r²SCAN run on Ni20Y6P13 (P-6, no. 174), (10-10) surface plane, top layer Ni, then NiP finished: work function = 4.14 eV
r²SCAN+U run on Fe2(SO4)3 (iron(III) sulfate) (R-3, no. 148), (0001) surface plane, top layer Fe, then 3 O finished: filled surface states above valence top = 0.19 eV, empty surface states below conduction bottom = 0.61 eV, tensile surface stress averaged over directions = -0.6 N/m
HSE06 run on C4H14Br4N2Pb (P-1, no. 2), (001) surface plane, top layer 2 Br, then 2 Pb, 2 Br, 2 H, 2 H and N, from the bulk band edges finished: electron affinity = 3.14 eV
r²SCAN run on TiVGeC (P6_3/mmc, no. 194), chemically disordered alloy finished: formation energy = -0.70 eV/atom
r²SCAN+rVV10 run on ordered In0.75Ga0.25Sb (P-43m, no. 215), (210) surface plane, top layer Sb, then 2 In, from the bulk band edges finished: ionization energy = 4.34 eV
r²SCAN with HSE06 band edges run on Cu2Al2SeS3 (C2), N on Se's site, in the growth that favours it most (remark: further charges may be stable) finished: formation energy with Fermi level at valence band top (charge 0) = 2.19 eV, formation energy with Fermi level at valence band top (charge -1) = 2.87 eV
r²SCAN with HSE06 band edges run on Ag2MgSnS4 (I-4), Al on Sn's site finished: transition level above valence band (0/-1) = 0.09 eV, transition level below conduction band (0/-1) = 1.83 eV
PBE0 run on monoclinic ZrO2 (P21/c), Ca on Zr's site next to Ta on Zr's site finished: transition level above valence band (-1/-2) = 5.34 eV
HSE06 run on InAgTeS (I2_12_12_1, no. 24), (110) surface plane, top layer S, then AgIn, from the bulk band edges finished: electron affinity = 4.74 eV
HSE06 run on AlP0.923N0.077 (F-43m), random alloy finished: calculated band gap with spin-orbit coupling = 2.13 eV, calculated gap bowing = 4.43 eV
r²SCAN run on ordered ferroelectric Hf0.5Zr0.5O2, interstitial Sb diffusion, q = -1 (remark: In r2SCAN a form with the displaced host atom further from the guest, or the host further rearranged, lies up to 0.4 eV below the lowest compact form) finished: migration barrier (along [0 0 1]) = 1.13 eV, upper bound on the migration barrier (within the (0 1 0) plane) = 1.36 eV, upper bound on the migration barrier (in all three dimensions) = 2.75 eV
HSE06 run on K2FeSO4F3 (Pbcn, no. 60), (100) surface plane, top layer K, then F, from the bulk band edges finished: electron affinity = 2.91 eV
r²SCAN+rVV10 run on C6H16Ag2Cl4N2 (P21/c) finished: formation energy = -0.38 eV/atom
r²SCAN run on PdY2Si2 (C2/m, no. 12), (20-1) surface plane, top layer Y, then Si, Y and Si finished: surface energy = 1.09 J/m2
r²SCAN with HSE06 band edges run on Sr3O5C (I4/mcm, no. 140), Ba_Sr center, Wyckoff site 4a, (x, y, z) = (0, 0, 0.25), atomic chemical potentials minimizing the defect formation energy (remark: further charges may be stable) finished: formation energy with Fermi level in mid gap = 0.45 eV
r²SCAN+U run on FeZnF4 (Cmmm, no. 65), (110) surface plane, top layer F, then Fe, from the bulk band edges finished: electron affinity = 3.85 eV
DD-RSH-CAM run on ordered GeSe0.5S0.5 (P2_1/m, no. 11), Ga_Ge center, at (0.36, 0.25, 0.88) on a 2e lattice site finished: transition level above valence band (+1/0) = 0.50 eV, transition level below conduction band (+1/0) = 1.00 eV, transition level above valence band (0/-1) = 0.52 eV, transition level below conduction band (0/-1) = 0.98 eV
DD-RSH-CAM run on HfBa2Se2S2 (I4/mmm, no. 139), Nb_Hf center (remark: further charges may be stable) finished: transition level above valence band (+1/0) = 1.06 eV, transition level below conduction band (+1/0) = 0.68 eV
r²SCAN run on diamond cubic Si (Fd-3m), As on Si's site next to interstitial Si finished: transition level above valence band (+3/+1) = -0.03 eV
r²SCAN run on monoclinic indium vanadate (C2/m, no. 12), (110) surface plane, top layer O, then O and In, from the bulk band edges finished: ionization energy = 7.07 eV
HSE06 run on Sn2MgO3 (Pnma, no. 62), Li_Mg center finished: transition level above valence band (0/-1) = 0.04 eV, transition level below conduction band (0/-1) = 1.59 eV
r²SCAN+rVV10 run on C12H14O16Zn3 (zinc citrate dihydrate) (P-1, no. 2), (001) surface plane, top layer HO, then O finished: filled surface states above valence top = 0.11 eV, tensile surface stress averaged over directions = -0.2 N/m
HSE06 run on BaIr2Si9 (C2/c), (001) surface, ending in Si over 2 Si, from the bulk band edges finished: ionization energy = 4.43 eV
r²SCAN+rVV10 run on Bi2Se3 (bismuth(III) selenide) (C2/m, no. 12), (100) surface plane, top layer Se, then Bi and Se, from the bulk band edges finished: electron affinity = 4.97 eV
HSE06 run on InZnAsTe (R3m, no. 160), (01-18) surface plane, top layer half a plane of InAs, then ZnTe, from the bulk band edges finished: electron affinity = 4.39 eV
r²SCAN with HSE06 band edges run on LaSiP3 (P21/c), Ge on P's site, site 4e at 0.16 0.06 0.46, in the growth that favours it most finished: formation energy with Fermi level at valence band top (charge +1) = 0.64 eV, formation energy with Fermi level at valence band top (charge 0) = 0.89 eV, formation energy with Fermi level at valence band top (charge -1) = 1.34 eV
HSE06 run on PdK2RbF5 (P4/mbm, no. 127), (100) surface plane, top layer K, then 2 F, from the bulk band edges finished: ionization energy = 6.75 eV
r²SCAN run on In4Rh2Y5 (Pbam, no. 55), neutral V_Rh center, at the Rh-rich extreme finished: unrelaxed formation energy = 1.76 eV, change of net moment = 0.0 μB
r²SCAN run on Ir3YB2 (P6/mmm, no. 191), (0001) surface plane, top layer 3 Ir, then YB2 finished: work function = 5.31 eV
r²SCAN+rVV10 with HSE06 band edges run on AlTbSr2Se5 (Cmc2_1, no. 36), V_Tb center (remark: further charges may be stable; 4f levels left out) finished: transition level above valence band (+3/+2) = 0.23 eV, transition level below conduction band (+3/+2) = 2.23 eV, transition level above valence band (+2/+1) = 0.23 eV, transition level below conduction band (+2/+1) = 2.23 eV, transition level above valence band (+1/-2) = 0.94 eV, transition level below conduction band (+1/-2) = 1.52 eV
PBE0 run on monoclinic hafnia (P2_1/c, no. 14), (S_O–Zr_Hf) defect complex (remark: S_O–Zr_Hf(+6) has rearranged away from the named sites; S_O–Zr_Hf(+6) may not be converged; the host may rearrange around S_O(+6); S_O(+6) may not be converged) finished: binding energy (positive if they attract) (S_O(+6) + Zr_Hf(0) → S_O–Zr_Hf(+6)) = -0.19 eV
r²SCAN run on TiPd3Al (Cmcm), (001) surface, ending in TiPd3Al over TiPd3Al finished: work function = 4.46 eV